Calculated properties

PBEsol run on rhombohedral AlCrF6 in #148 finished: shear modulus (VRH average) = 50.92 GPa, Young's modulus (Voigt–Reuss–Hill average) = 105.9 GPa, C11 = 93.28 GPa, C12 = -27.90 GPa, C13 = 32.17 GPa, C33 = 136.5 GPa
PBEsol run on LiNbO3-type GeO3Zn finished: shear modulus (VRH average) = 108.4 GPa, Young's modulus (Voigt–Reuss–Hill average) = 278.7 GPa, C11 = 402.4 GPa, C12 = 171.1 GPa, C13 = 126.9 GPa, C33 = 316.7 GPa
PET-MAD-S 1.6 (machine-learned potential) run on monoclinic Pd3RuSi4 in #6 finished: shear modulus (VRH average) = 72.53 GPa, Young's modulus (Voigt–Reuss–Hill average) = 188.6 GPa, highest zone-center phonon frequency of the computed cell = 401.2 cm^-1, ν (Hill average) = 0.300, v_L (polycrystal) = 5.730 km s⁻¹, S-wave velocity of the polycrystalline material = 3.063 km s⁻¹
MACE-MPA-0+D3(BJ) (machine-learned potential) run on rhombohedral Bi2S2Se in #166 finished: shear modulus (VRH average) = 15.16 GPa, Young's modulus (Voigt–Reuss–Hill average) = 38.55 GPa, C11 = 68.57 GPa, C12 = 26.58 GPa, C13 = 17.72 GPa, C33 = 26.32 GPa
MACE-MPA-0 (machine-learned potential) run on LaIr2Ge in I41/amd finished: shear modulus (VRH average) = 42.90 GPa, Young's modulus (Voigt–Reuss–Hill average) = 116.8 GPa, C11 = 190.4 GPa, C12 = 96.02 GPa, C13 = 120.8 GPa, C33 = 220.1 GPa
MACE-MPA-0 (machine-learned potential) run on In4Al2B2Sb5As3 in Imm2 finished: shear modulus (VRH average) = 17.33 GPa, Young's modulus (Voigt–Reuss–Hill average) = 46.72 GPa, highest zone-center phonon frequency of the computed cell = 418.5 cm^-1, ν (Hill average) = 0.348, Vickers hardness (empirical model) = 2.617 GPa, v_L (polycrystal) = 3.782 km s⁻¹
MACE-MPA-0 (machine-learned potential) run on orthorhombic CuLaO3 in #40 finished: shear modulus (VRH average) = 47.91 GPa, Young's modulus (Voigt–Reuss–Hill average) = 126.9 GPa, ν (Hill average) = 0.325, v_L (polycrystal) = 5.626 km s⁻¹, S-wave velocity of the polycrystalline material = 2.868 km s⁻¹, Debye temperature derived from elastic moduli = 394.4 K
PET-OMAD-S (machine-learned potential) run on cubic Cu4RhTa in #216 finished: shear modulus (VRH average) = 80.61 GPa, Young's modulus (Voigt–Reuss–Hill average) = 214.0 GPa, C11 = 325.9 GPa, C12 = 146.7 GPa, C44 = 75.11 GPa, ν (Hill average) = 0.327